DFT results

1. 4H-silicon carbide, interstitial molybdenum (Moᵢ): r2SCAN with HSE06 band edges (remark: a lower state may be missing; less sure for a partly filled d or f shell; a charge may not be stable; an unsure finite-size correction; the host's gap may be too narrow) transition level above valence band (+4/+3) 0.02 eV, transition level below conduction band (+4/+3) 3.12 eV